Computed values

Formula & Case & Functional & Remark & Result \\
\hline
interstitial H near the HfO₂/GaN(0001) interface & 0.1 Å into the GaN from interface 2, the N face, (000-1), of GaN against HfO2, bonded to 1 N at charge +1, bonded to 2 Hf at charge -1, Fermi level at the VBM of GaN, against H2 molecules & HSE06 & one site in one model; the H stays a proton, with its electrons on the stack's own atoms; not checked against measurements & formation energy (charge 0) 1.15 eV \\
interstitial C near the interface of SiO2 on 4H-SiC(1-100) & 2.4 Å into the 4H-SiC from interface 1, bonded to 1 C + 2 Si at charge +2, bonded to 1 C + 3 Si at charge -2, Fermi level at the VBM of 4H-SiC, against graphite & r2SCAN & one site in one model; its depth differs with its charge; not checked against measurements & formation energy (charge +2) 4.24 eV; formation energy (charge +1) 4.71 eV; formation energy (charge -1) 7.85 eV; formation energy (charge -2) 10.33 eV \\
O vacancy near the Al₂O₃/In-terminated InP(001) interface & 3.3 Å into the amorphous Al2O3 from interface 2, the lower cation-terminated (001) face of InP against Al2O3, at a site bonded to 3 Al, Fermi level at the VBM of InP, against O2 molecules & r2SCAN & one site in one model; not checked against measurements & formation energy (charge +1) 6.00 eV; formation energy (charge 0) 6.75 eV \\
O interstitial near the amorphous Al₂O₃/amorphous InGaZn₄O₇ interface & 6.4 Å into the amorphous InGaZn4O7 from interface 2, bonded to 3 In at charge 0, bonded to 3 In at charge -2, Fermi level at the VBM of amorphous InGaZn4O7, against O2 molecules & HISS & one site in one model; its depth differs with its charge; not checked against measurements & formation energy (charge -1) 3.54 eV \\
Rh(CO)/RhAl(110) adsorption system (Al/Rh-terminated, 11.9 Al/nm² preadsorbed) & 1.01 nm² cell & optB88-vdW//rev-vdW-DF2 & the same calculation in rev-vdW-DF2 missed its lab check on clean surfaces & formation energy (against Rh(s), CH4(g), H2O(g) and H2(g)) -0.33 eV; change in adsorption energy from the clean surface (positive if weaker) -1.90 eV \\
V_O near the amorphous-Al₂O₃/ZnO(112̄0) interface & 5.3 Å into the amorphous Al2O3 from interface 1, at a site bonded to 3 Al, Fermi level at the VBM of ZnO, against O2 molecules & HSE06 & one site in one model; includes a wider rearrangement of the stack; not converged with the cell's size; a lower structure may be missing; not checked against measurements & formation energy (charge +2) -1.02 eV \\
F-precovered Rh(111) (9.9 F per nm²) with adsorbed CHOH & 1.01 nm² cell & rev-vdW-DF2 & this method missed its lab check on clean surfaces & formation energy (against CH4(g), H2O(g) and H2(g)) 0.65 eV; change in adsorption energy from the clean surface (positive if weaker) -0.56 eV \\
Mo(PF₃)₅ on the Mo/Si-terminated (110) surface of tetragonal MoSi₂ & - & RPBE//rev-vdW-DF2 & the same calculation in rev-vdW-DF2 missed its lab check & formation energy (against Mo(s), HF(g), PH3(g) and H2(g)) -5.49 eV \\
Al(C2H5)(hfac) adsorbed on Al/Cu-terminated θ-CuAl2(101) & hfac: hexafluoroacetylacetonate & r²SCAN+rVV10//rev-vdW-DF2 & the same calculation in rev-vdW-DF2 missed its lab check & formation energy (against Al(s), CH4(g), H2O(g), HF(g) and H2(g)) 8.17 eV \\
V_Ga close to the coherent In₀.₅Ga₀.₅As/InP(001) heterointerface, In₀.₅Ga₀.₅As strained to InP & 8.1 Å into the In0.5Ga0.5As from interface 1, at a site bonded to 4 As, Fermi level at the VBM of In0.5Ga0.5As, against α-Ga & HISS & one site in one model; a hybrid's energy for a metal is a doubtful reference; not checked against measurements & formation energy (charge -2) 5.15 eV; formation energy (charge -3) 5.84 eV \\
H interstitial near the amorphous La₂O₃/amorphous SiO₂ interface & 2.8 Å into the amorphous La2O3 from interface 1, bonded to 1 La + 1 O at charge +1, bonded to 4 La at charge -1, Fermi level at the VBM of amorphous La2O3, against H2 molecules & HISS & one site in one model; not checked against measurements & formation energy (charge +1) -3.72 eV \\
SiH3SiH2SiH2 adsorbed on Si-terminated IrSi(011) (axes b < a < c) precovered with 2.5 CH2CHCH2 per nm² & 1.57 nm² cell & optB88-vdW//rev-vdW-DF2 & the same calculation in rev-vdW-DF2 missed its lab check on clean surfaces; the layer rearranges into a higher form than its reference, and a lower one may exist; an adsorbate has partly split; an adsorbed state may be short-lived & formation energy (against SiH4(g) and H2(g)) -1.04 eV; change in adsorption energy from the clean surface (positive if weaker) 0.95 eV \\
SiH₃ on PtSi(011) (axes b < a < c), Si termination, precovered with 10.1 F per nm² & 1.58 nm² cell & RPBE//rev-vdW-DF2 & the same calculation in rev-vdW-DF2 missed its lab check on clean surfaces; the surface itself rearranges; the layer rearranges into a lower form than its reference; an adsorbed state may be short-lived; may include a further rebuilding of the surface & formation energy (against SiH4(g) and H2(g)) 0.36 eV; change in adsorption energy from the clean surface (positive if weaker) 0.95 eV \\
an O vacancy near the interface of GeO2 on Ge(111) & 1.4 Å into the amorphous GeO2 from interface 1, at a site bonded to 2 Ge, Fermi level at the VBM of Ge, against O2 molecules & HSE06 & one site in one model; not converged with the cell's size; not checked against measurements & formation energy (charge +1) 4.51 eV \\
Ni(CH2CHCH)Cp adsorbed on Al-terminated Ni2Al3(10-11) & - & optB88-vdW//rev-vdW-DF2 & the same calculation in rev-vdW-DF2 missed its lab check; some starts fell apart, so it may be short-lived & formation energy (against Ni(s), CH4(g) and H2(g)) 6.56 eV \\
interstitial O near the interface of SiO2 on Si0.75Ge0.25(110) strained to Si & 0.3 Å into the Si0.75Ge0.25 from interface 1, bonded to 2 Si at charge 0, bonded to 2 Si at charge -2, Fermi level at the VBM of Si0.75Ge0.25, against O2 molecules & r2SCAN & one site in one model; not checked against measurements & formation energy (charge 0) -4.01 eV; formation energy (charge -2) 0.28 eV \\
SiH₃SiHSiH₃ adsorbed on Ru/Si-terminated CsCl-type RuSi(110) precovered with 12.3 O per nm² & 0.97 nm² cell & r²SCAN+rVV10//rev-vdW-DF2 & the same calculation in rev-vdW-DF2 missed its lab check on clean surfaces; the surface itself rearranges; the layer rearranges into a lower form than its reference; the search may have missed a lower arrangement of the layer; may include a further rebuilding of the surface & formation energy (against SiH4(g) and H2(g)) -0.89 eV \\
near-interface N_O in an a-HfO₂/a-InGa₃Zn₂O₈ stack & 1.9 Å into the amorphous HfO2 from interface 1, at a site bonded to 3 Hf + 1 Zn, Fermi level at the VBM of amorphous InGa3Zn2O8, against N2 molecules and O2 molecules & HISS & one site in one model; includes a wider rearrangement of the stack; not converged with the cell's size; not checked against measurements & formation energy (charge +5) -10.75 eV; formation energy (charge +4) -8.44 eV; formation energy (charge +3) -4.79 eV \\
O vacancy near the interface of a Hf₀.₅Zr₀.₅O₂ and SiO₂ bilayer on Si(001), Hf₀.₅Zr₀.₅O₂ outermost & 2.7 Å into the amorphous SiO2 from interface 2, the first interface of SiO2 with Hf0.5Zr0.5O2, at a site bonded to 2 Si, Fermi level at the VBM of Si, against O2 molecules & HSE06 & one site in one model; not converged with the cell's size; not checked against measurements & formation energy (charge +2) 5.25 eV \\
Cl-precovered Ru(0001) (5.9 Cl per nm²) with adsorbed SiH₃ & 1.02 nm² cell & rev-vdW-DF2 & this method missed its lab check on clean surfaces & formation energy (against SiH4(g) and H2(g)) -1.75 eV; change in adsorption energy from the clean surface (positive if weaker) 0.85 eV \\
near-interface Zn_Al in an a-Al₂O₃/a-InGa₃Zn₂O₈ stack & 1.5 Å into the amorphous Al2O3 from interface 1, at a site bonded to 4 O, Fermi level at the VBM of amorphous InGa3Zn2O8, against hcp Zn and fcc Al & HISS & one site in one model; a hybrid's energy for a metal is a doubtful reference; not checked against measurements & formation energy (charge 0) 6.02 eV; formation energy (charge -1) 7.20 eV \\
chlorine substituting for oxygen in amorphous indium gallium zinc oxide (In:Ga:Zn = 4:1:1) & at an O site originally bonded to Ga at 2.00 Å, Zn at 2.07 Å, In at 2.27 Å, In at 2.30 Å, Fermi level at the conduction band minimum, against ½Cl2 and ½O2 & HISS & a learned potential made the glass; not checked against measurements; one site in one model & formation energy (charge +1) 1.24 eV \\
NH₂ adsorbed on the Ir(211) surface with 1.6 preadsorbed EtCp ligands per nm² & 1.82 nm² cell & r²SCAN+rVV10//rev-vdW-DF2 & the same calculation in rev-vdW-DF2 missed its lab check on clean surfaces & formation energy (against NH3(g) and H2(g)) -1.23 eV \\
F_O in amorphous In-Zn oxide (In:Zn = 1:2) & at an O site originally bonded to Zn at 1.92 Å, Zn at 1.99 Å, Zn at 2.08 Å, In at 2.10 Å, Fermi level at the conduction band minimum, against ½F2 and ½O2 & HISS & a learned potential made the glass; not checked against measurements; one site in one model & formation energy (charge +1) -1.03 eV \\